| formula | space group | case | method | result |
|---|---|---|---|---|
| Ba3SiN3 | R-3, No. 148 | - | hybrid DFT (HSE06) | theoretical min. direct gap 0.436 eV |
| CoPt3Ni4 | Imm2, No. 44 | +1% biaxial strain in the (100) plane | EAM (force field) | E_strain 1.048 meV atom⁻¹; direction-averaged in-plane stress σ_ip (positive for tension) 1.346 GPa |